## Si(SiH₃)₃-H + Cl₂ reaction (aqueous Si-H oxidation, cluster model of Si), 3 further explicit waters, etchant at 1 mol/L
LC-ωPBE-D3(BJ)/SMD//B3LYP-D4 results
remark: this method missed its lab check
reactant-complex free energy at 25 °C, referenced to the free reactants: 25.4 kJ/mol
ΔGPC relative to isolated reactants (T = 25 °C): -300.4 kJ/mol